Calculated properties

Q: What does r2SCAN + spin-orbit coupling give for Na3GaH6 (Cmc21)?
A: The hole-band spin splitting is 0.00 meV and the spin splitting of the conduction band is 6 meV.

Task: estimate the r2SCAN+rVV10 result for Fr2PaBr6 (Fm-3m).
Answer: density of states effective mass for electrons 7.6 m₀, 300 K effective density of conduction-band states N_C 5.3e+20 cm^-3, gap to the next-higher conduction band in the same spin channel 0.00 eV, ΔE from CBM to opposite-spin CBM 0.49 eV, DOS effective mass m*_DOS (holes) 22 m₀ and effective density of states in the valence band at 300 K 2.5e+21 cm^-3